DFT results

## Li3TaO4(001) [C2/c] with a Tl2O(0001) [R-3m] overlayer
r2SCAN+rVV10 with HSE06 band edges results
valence band step from Li3TaO4 to Tl2O: 2.33 eV
conduction band step from Li3TaO4 to Tl2O: -2.87 eV

## Fm-3m TaC(100) on P63/mmc Co(0001)
r2SCAN+rVV10 results
work of separation (WoS): 3.02 J/m²
shortest interatomic distance across the interface: 2.17 Å
contact potential difference V_CPD: -1.53 eV

## ScAlO3(110) [Pnma] with a Co(10-11) [P63/mmc] overlayer
r2SCAN+rVV10 results
remark: this method failed a lab check: work of separation
work of separation (WoS): 1.56 J/m²

## P63mc ZnO(0001)A on P-3m1 AgScSe2(10-10)
r2SCAN+rVV10 results
work of separation (WoS): 1.71 J/m²
shortest interatomic distance across the interface: 1.85 Å
interfacial dipole: -0.592 eV

## BaSnO3(100) [Pm-3m] with a VN(100) [Fm-3m] overlayer
r2SCAN+rVV10 results
shortest interatomic distance across the interface: 2.10 Å
interfacial dipole: 0.179 eV

## Ca3Ti2O7(100) [Cmc21] with a NbRh3(100) [Pm-3m] overlayer
r2SCAN+rVV10 results
shortest interatomic distance across the interface: 2.01 Å
interfacial dipole: 3.30 eV

## Cmce KO(110) on P213 RuSi(110)
r2SCAN+rVV10 results
work of separation (WoS): 1.29 J/m²
shortest interatomic distance across the interface: 1.77 Å
interfacial dipole: -3.38 eV

## V2AlC(0001) [P63/mmc] with a Ru4Si3(001) [Pnma] overlayer, coincidence cell 2
r2SCAN+rVV10 results
work of separation (WoS): 5.05 J/m²
shortest interatomic distance across the interface: 2.39 Å
contact potential difference V_CPD: -0.328 eV